## amorphous InGaZnO4, O atom (bonded to 2 In, 1 Ga and 1 Zn; 3.12 Å from the defect) at an O vacancy holding two H (charge +2; as one H on metal and a hydroxyl; the missing O was bonded to 1 Ga and 3 Zn; nearest metals Zn at 1.8 Å, Zn at 1.9 Å, Zn at 2.7 Å, Ga at 3.1 Å and In at 3.4 Å)
DFT-r2SCAN results
remark: not checked against measurements; a learned potential made the glass; without the cell's charged background, about 0.2 eV higher per unit of positive charge; with the core hole its sign may differ
O 1s XPS binding energy shift (initial-state approximation) referenced to the mean of all O sites in the defect-free film: -0.38 eV
initial-state O 1s core-level binding energy shift relative to the same atom in the defect-free structure: -0.05 eV